| formula | space group | system | method | remark | work function Φ [eV] | experimental value |
|---|---|---|---|---|---|---|
| AgRu | P-6m2 | (11-20) surface, 5.4 Å film | r²SCAN | - | 4.53 | - |
| TiPdSi₂ | Pmn2₁ | (100) surface plane, 7.8 Å thick film | PBEsol | - | 4.66 | - |
| ZrSnS₂Te₂ | - | isolated sheet | HSE03 | doubtful: this k-mesh is coarse for a metal | 5.08 | - |
| black As | - | isolated sheet, 5-layer stack | PBE+D3(BJ) | - | 4.29 | As (R-3m): work function = 4.8 eV |